Σ = 9 (111)_1/(-1-15)_2 asymmetrical tilt boundary about [1-10] in f.c.c. copper by RPBE (remark: the same calculation in r2SCAN missed its lab check; a lower structure may exist; may depend on the cell's size) → grain-boundary energy, γ_GB 0.591 J/m^2
Σ37 (743)[-111] symmetric tilt grain boundary in CsCl-type IrAl by DFT (r2SCAN) (remark: not checked against measurements; may depend on the cell's size) → grain-boundary energy γ_GB 1.193 J/m^2, excess volume divided by interface area, δV 0.30 angstrom
Al (fcc) Σ=3 asymmetric tilt boundary, GB planes (11 11 -7)/(-1 -1 17), rotation axis [1-10] by RPBE (remark: the same calculation in r2SCAN missed its lab check; a lower structure may exist) → grain-boundary energy, γ_GB 0.343 J/m^2
Σ73 (11 5 0)[001] symmetric tilt grain boundary in bcc Mo by DFT-PBEsol (remark: the same calculation in r2SCAN missed its lab check) → grain-boundary energy, γ_GB 2.246 J/m^2
Σ3 (110) twist grain boundary in bcc W by DFT-PBEsol (remark: the same calculation in r2SCAN missed its lab check) → grain-boundary energy, γ_GB 0.803 J/m^2